At the rev-vdW-DF2 level, the band of the Si-O stretch of O bonded to Hf and Si (mixed with the Hf-O stretch of O bonded to Hf and Si; the higher in wavenumber of 2 such; one mode per cell) at the reacting site after the step Hf-O-H* + SiMe3(NMe2) → Hf-O-SiMe3* + HNMe2 (earlier: HfCl4 binds at O-H and loses Cl as HCl, then H2O replaces the grafted group's Cl with OH, releasing HCl (three times)) on hydroxylated α-cristobalite SiO₂(101) (single silanols, 4.9 OH/nm²) (1.6 nm² cell) (remark: another conformer than in r2SCAN+rVV10; the product may have lower forms) shows an average interatomic distance in the bonds that stretch of 1.622 angstrom.
At the rev-vdW-DF2 level, the band of the Ir-O stretch of O bonded to Ir and Mo (one mode per cell) at the reacting site after the step MoOCl4 → MoOCl3* + Cl* on pristine Ir(111) (1.0 nm² cell) (remark: the product may have lower forms) shows an average interatomic distance in the bonds that stretch of 2.080 angstrom.